Computed values

## BaSrZrSnO₆ [F4̄3m]
r²SCAN results
mean atomic volume: 14.1 Å³/atom

## SrAcCrO₄ [I4mm]
r²SCAN results
mean atomic volume: 13.8 Å³/atom

## MgCdSe₂ [Pna2₁]
HSEsol results
remark: without LO-TO splitting
maximum zone-center phonon frequency (no LO-TO splitting): 296 cm^-1

## Fe₅Co [P3̄m1]
r²SCAN results
net magnetization: 2.50 μB/atom

## Sc₃Zr₃N₄ [C2/m]
r²SCAN results
density: 5.37 g/cm3
formation energy with respect to competing phases: 93 meV/atom
cohesion energy: 6.47 eV/atom
total density of states (TDOS) at E_F: 0.46 per eV per atom

## CuMg₂GaSe₄ [I4̄2m]
HSE06 results
calculated energy gap: 2.22 eV

## zinc silicate phase II
ensemble Monte Carlo (on r2SCAN's valleys corrected by HSE06) results
electron velocity roll-off from the peak field E_p to 2E_p: 30 %
maximum electron drift velocity: 2.33 10⁷ cm/s
electric field to reach 90% of the maximum electron drift velocity: 490 kV/cm
Monte Carlo electron mobility along the field: 86 cm2/V·s
field E_p at the maximum of the electron velocity-field characteristic: 630 kV/cm
average electron energy at 300 kV/cm: 0.096 eV

## LiAg₆Cd [C2/m]
r²SCAN results
net magnetization: 0.00 μB/atom

## In₂MoO₆ [P4₂/mnm]
r2SCANh results
heat of formation: -1.88 eV/atom

## Nb₅Ge₃ [I4/mcm]
r²SCAN results
mean atomic volume: 16.7 Å³/atom

## TaMo₃ [Immm]
G0W0@r2SCAN results
G0W0 electron lifetime at 2 eV: 18.1 fs
G0W0 electron inelastic mean free path at 2 eV: 8.3 nm
G0W0 electron inelastic mean free path at 5 eV: 1.2 nm
hot-hole lifetime at 2 eV (G0W0): 9.1 fs
hot-hole inelastic mean free path λ_h at 2 eV from one-shot GW: 4.0 nm

## NdCu3S3 [P-31m]
HSE06 results
static ε_r: 14.7